When monoclinic BaCF [C2/m, #12] (shear strain of +4.5% between the [100] and [010] directions) is calculated with PBEsol, the strain energy per atom is 2.931 meV atom⁻¹ and the shear stress component is 0.966 GPa.
When trigonal SnHf2S4Se2 [P3m1, #156] (biaxial ε∥ = +0.75%, (0001) plane) is calculated with r2SCAN+rVV10, the strain energy per atom is 1.267 meV atom⁻¹ and the half-trace of the in-plane stress tensor (compression negative) is 1.214 GPa.
We ran PBEsol on monoclinic Ga4In3SbAs6 [Cm, #8] (+2% biaxial strain parallel to (001), zero out-of-plane strain) and found that its strain energy per atom is 8.533 meV atom⁻¹ and its half-trace of the in-plane stress tensor (compression negative) is 2.676 GPa.
When HfZr2VN4 [Cm] (-1.5% uniaxial strain along [100]) is calculated with PET-OMat-S (machine-learned potential), the strain energy per atom is 2.390 meV atom⁻¹ and the uniaxial stress (+ tensile, − compressive) is -4.565 GPa.
When trigonal Pt4VSi5 [P3m1, #156] (+2.4% biaxial strain parallel to (0001), zero out-of-plane strain) is calculated with PET-OMat-S (machine-learned potential), the strain energy per atom is 17.78 meV atom⁻¹ and the half-trace of the in-plane stress tensor (compression negative) is 6.508 GPa.
We ran rSCAN on orthorhombic ordered In0.25Al0.75P0.75Sb0.25 [Pmm2, #25] (ε_[001] = +1%, uniaxial) and found that its strain energy per atom is 0.519 meV atom⁻¹ and its uniaxial stress (+ tensile, − compressive) is 0.738 GPa.
We ran SevenNet-l3i5 (machine-learned potential) on tetragonal NiIr8 [I4/mmm, #139] (biaxial ε∥ = +1%, (110) plane) and found that its strain energy per atom is 2.654 meV atom⁻¹ and its half-trace of the in-plane stress tensor (compression negative) is 2.909 GPa.
We ran PET-OMat-S (machine-learned potential) on chalcopyrite SnCdAs2 (biaxial ε∥ = +1.5%, (001) plane) and found that its strain energy per atom is 2.161 meV atom⁻¹ and its half-trace of the in-plane stress tensor (compression negative) is 0.827 GPa.
When Ba4CaTe5 [R-3m] (+3% biaxial strain in the (0001) plane, other dimensions held) is calculated with PET-OMat-S (machine-learned potential), the strain energy per atom is 14.71 meV atom⁻¹ and the half-trace of the in-plane stress tensor (compression negative) is 1.756 GPa.
When 1T-PtS2 (shear strain of +2.25% between the [1-100] and [0001] directions) is calculated with vdW-DF-cx (remark: doubtful: it relaxed to a cell whose proportions differ from the given one's by over 8%), the strain energy per atom is 1.347 meV atom⁻¹ and the shear stress component is 1.109 GPa.
When SnPbGe4Si10 [Amm2] (-0.75% biaxial strain in the (010) plane) is calculated with PET-OMAD-S (machine-learned potential), the strain energy per atom is 1.256 meV atom⁻¹ and the half-trace of the in-plane stress tensor (compression negative) is -1.143 GPa.
When monoclinic ordered SnS1.5Se0.5 [C2/m, #12] (biaxial ε∥ = +1%, (001) plane) is calculated with rev-vdW-DF2, the strain energy per atom is 1.048 meV atom⁻¹ and the half-trace of the in-plane stress tensor (compression negative) is 0.744 GPa.
When monoclinic ordered Hg0.5Zn0.5Se [Cm, #8] (under uniaxial strain of +1.5% in the [11-20] direction, other dimensions fixed) is calculated with PET-MAD-S 1.6 (machine-learned potential), the strain energy per atom is 1.307 meV atom⁻¹ and the uniaxial stress (+ tensile, − compressive) is 1.095 GPa.
We ran SevenNet-l3i5 (machine-learned potential) on tetragonal CoIr9Ru2 [P4/mmm, #123] (biaxial ε∥ = -0.5%, (100) plane) and found that its strain energy per atom is 0.750 meV atom⁻¹ and its half-trace of the in-plane stress tensor (compression negative) is -1.758 GPa.
When trigonal CrW2TiN4 [P3m1, #156] (biaxial ε∥ = -1.2%, (0001) plane) is calculated with CHGNet 0.3.0 (machine-learned potential), the strain energy per atom is 3.088 meV atom⁻¹ and the half-trace of the in-plane stress tensor (compression negative) is -4.442 GPa.
We ran r2SCAN on tetragonal NiPt4Fe5 [P4/mmm, #123] (ε_[001] = +1.5%, uniaxial) (remark: doubtful) and found that its strain energy per atom is 1.884 meV atom⁻¹.
When rhombohedral Pt [R-3m, #166] (biaxial ε∥ = +2%, (0001) plane) is calculated with PET-MAD-S 1.6 (machine-learned potential), the strain energy per atom is 8.462 meV atom⁻¹ and the half-trace of the in-plane stress tensor (compression negative) is 4.089 GPa.
When monoclinic Sn3Ti2S5Se5 [Cm, #8] (biaxial ε∥ = +1.5%, (001) plane) is calculated with r2SCAN+D3(BJ), the strain energy per atom is 4.418 meV atom⁻¹ and the half-trace of the in-plane stress tensor (compression negative) is 2.080 GPa.
We ran HSE06 on monoclinic Zn4Cd2STe2Se3 [Cm, #8] (-3% biaxial strain parallel to (001), zero out-of-plane strain) (remark: doubtful: two programs disagree under PBEsol) and found that its strain energy per atom is 21.91 meV atom⁻¹.
We ran PBEsol on hexagonal Au5Pt [P-62m, #189] (ε_[1-100] = -2%, uniaxial) (remark: doubtful) and found that its strain energy per atom is 3.812 meV atom⁻¹.
When tetragonal CuCo2Zr3 [P4/mmm, #123] (biaxial ε∥ = +1%, (001) plane) is calculated with MACE-MPA-0 (machine-learned potential), the strain energy per atom is 1.369 meV atom⁻¹ and the half-trace of the in-plane stress tensor (compression negative) is 1.326 GPa.
When γ-tungsten oxide (W18O49) (+1.5% biaxial strain parallel to (001), zero out-of-plane strain) is calculated with PET-MAD-S 1.6 (machine-learned potential), the strain energy per atom is 8.873 meV atom⁻¹ and the half-trace of the in-plane stress tensor (compression negative) is 6.998 GPa.
We ran PBEsol on NaLaTi2O6 [P4/mmm] (+2% biaxial strain in the (100) plane) and found that its strain energy per atom is 10.47 meV atom⁻¹ and its half-trace of the in-plane stress tensor (compression negative) is 7.259 GPa.
We ran non-SCC DFTB (tight binding) on cubic SiO2 [Fd-3m, #227] (ε_[111] = +4.5%, uniaxial) and found that its strain energy per atom is 21.37 meV atom⁻¹ and its uniaxial stress (+ tensile, − compressive) is 9.541 GPa.